Ir(MeCp)(chd) adsorbed on Ir(211) precovered with 7.7 NH per nm², 1.82 nm² cell, chd: 1,3-cyclohexadiene by optB88-vdW//rev-vdW-DF2 (remark: the same calculation in rev-vdW-DF2 missed its lab check on clean surfaces; an adsorbate's ring lies on the surface, and has nearly left its metal; an adsorbed state may be short-lived; it binds differently on the clean surface) → change in adsorption energy from the clean surface (positive if weaker) 2.95 eV
wurtzite AlN, boron–scandium defect pair (B$_{Al}$–Sc$_{Al}$), charge -1, spin 1/2, about C1 symmetry, nucleus: Al with 4 N at 1.90 to 1.94 Å, 2.84 Å from the atom with the most spin by HSE06 (remark: the isotropic part lacks core polarization) → principal ²⁷Al hyperfine value (smallest in size) 15.5 MHz, principal ²⁷Al hyperfine value (middle in size) 16.1 MHz, principal ²⁷Al hyperfine value (largest in size) 39.5 MHz
loss of one F atom from adsorbed Al(CH$_{3}$)F$_{2}$ to the surface, forming Al(CH$_{3}$)F* and F*, on Al-terminated NiAl(100) by RPBE//rev-vdW-DF2 → activation barrier from the adsorbed reactant 0.32 eV, energy of the transition state relative to the gas-phase reactant -1.51 eV
Mo (Im-3m, #229), ordered alloy with Nb substituting for 1 of 16 Mo atoms, neutral Mo15Nb cell of symmetry Pm-3m, in tension along [100], other stresses relaxed by RPBE → true tensile stress (at 12.5% tensile strain) 27.1 GPa, true tensile stress (at 13.8% tensile strain) 26.9 GPa, true tensile stress (at 15% tensile strain) 25.9 GPa
o-HfO$_{2}$ (Pca2$_{1}$, #29), tungsten incorporated on the hafnium sublattice, charge -1, spin 3/2, about C1 symmetry, nucleus: Hf with 7 O at 2.04 to 2.23 Å, 3.41 Å from the atom with the most spin by PBEsol on HSE06 geometries (remark: hardly checked against measurements for such a metal; the electron may be partly the host's own; the isotropic part lacks core polarization) → isotropic ¹⁷⁷Hf hyperfine coupling a 5.35 MHz, axial ¹⁷⁷Hf hyperfine coupling b (A∥ = a + 2b) 0.19 MHz
ordered Mg$_{0.75}$Cd$_{0.25}$Te (P-43m, #215), interstitial phosphorus atom, an ordered alloy by DD-RSH-CAM → distance from the P atom to its nearest neighbour, Cd (charge +1) 2.51 Å, distance from the P atom to its nearest neighbour, Te (charge 0) 2.40 Å, distance from the P atom to its nearest neighbour, Cd (charge -1) 2.50 Å
iodine-doped CdTe (F-43m) with a dopant concentration of 4.5×10²⁰ atoms/cm³ (3.12% of the tellurium replaced), periodic array of neutral dopants, at the undoped r2SCAN+rVV10 lattice, no spin-orbit coupling by TASK on r2SCAN geometries (remark: not checked against measurements; the sampled k-points may miss some valleys) → Fermi level above the conduction band edge (undoped host with as many electrons in jellium) 0.888 eV
Si–H bond cleavage in Si(SiH$_{3}$)$_{3}$-H (Si cluster model) by H2O in aqueous solution, 1 further explicit water, in pure water, direct path with no adduct by r2SCAN-D4/SMD//B3LYP-D4 (remark: this method missed its lab check; the change with temperature is unreliable) → log10 of the Eyring rate per bond in s⁻¹ (80 °C, in pure water) -11.2, log10 of the Eyring rate per bond in s⁻¹ (160 °C, in pure water) -8.0
Cl substituted for Mo at the coincidence interface of tetragonal MoSi$_{2}$(110) and the Ru(0001) surface, one solute atom per 1.24 nm², matched at 7:19 surface cells, rotated by 4.2°, Ru strained by 1.6% and 1.3% by PBEsol (remark: the same calculation in r2SCAN missed its lab check; an idealized interface, with no sites tried inside the Ru; the conductor would break within itself first) → Rice-Wang change in the work of separation per solute atom (negative if embrittling) (solute on the MoSi2 fracture surface) -3.25 eV
HCHO(a) → HCO(a) + H(a) on Ru(0001) precovered with 1.3 1,5-COD/nm², 1.59 nm² cell, cod: 1,5-cyclooctadiene by optB88-vdW//rev-vdW-DF2 (remark: the same calculation in rev-vdW-DF2 missed its lab check on clean surfaces' barriers; the clean surface's cell may differ in width) → energy of the transition state less that on the clean surface, both relative to the gas 0.11 eV
c-BAs, interstitial platinum atom, in the lowest form on its migration path by HSE06 (remark: not checked against measurements) → lowest principal value of the elastic dipole (positive if it expands the crystal) (charge 0) 15.1 eV, middle principal value of the elastic dipole (positive if it expands the crystal) (charge 0) 21.0 eV, highest principal value of the elastic dipole (positive if it expands the crystal) (charge 0) 28.9 eV
beta-Si3N4 (P63/m), Ag on Si's site, charge 0, spin 3/2, about Cs symmetry, nucleus: N with 2 Si at 1.67 to 1.68 Å and 1 Ag at 2.01 Å, 3.35 Å from the atom with the most spin, mean of 2 alike by HSE06 → net p spin on the atom (in its PAW sphere) 0.209 electrons